Calculated properties

## alpha-quartz SiO2 [P3221]
PBEsol results
average high-frequency dielectric constant: 2.496
n$_{avg}$ (long-wavelength limit, mean over directions): 1.580
n$_e$ − n$_o$: 0.010
experiment: electronic permittivity 2.4 (α-quartz), refractive index 1.5442 (α-quartz, at 589.2 nm), size of the birefringence 0.009 (quartz, amethyst quartz)

## ScLiTe$_2$ [No. 160]
PBEsol results
remark: doubtful
average high-frequency dielectric constant: 9.715
n$_{avg}$ (long-wavelength limit, mean over directions): 3.117

## ordered Hg$_{0.25}$Mg$_{0.75}$Te [No. 38]
LDA results
remark: doubtful
average high-frequency dielectric constant: 7.410
n$_{avg}$ (long-wavelength limit, mean over directions): 2.722

## Ba$_5$SrSe$_2$Te$_4$ [No. 12]
PBEsol results
average high-frequency dielectric constant: 6.031
n$_{avg}$ (long-wavelength limit, mean over directions): 2.456

## Fr$_2$AsOF$_5$ [No. 107]
r2SCAN results
average high-frequency dielectric constant: 2.169
n$_{avg}$ (long-wavelength limit, mean over directions): 1.473
n$_e$ − n$_o$: 0.002

## ScSb2SeS3Br [Cm]
PBEsol results
average high-frequency dielectric constant: 10.76
n$_{avg}$ (long-wavelength limit, mean over directions): 3.281

## Ca2AlIn3O8 [Pm]
PBEsol results
average high-frequency dielectric constant: 4.034
n$_{avg}$ (long-wavelength limit, mean over directions): 2.009

## SrBiBS4 [C2/m]
PBEsol results
average high-frequency dielectric constant: 7.840
n$_{avg}$ (long-wavelength limit, mean over directions): 2.800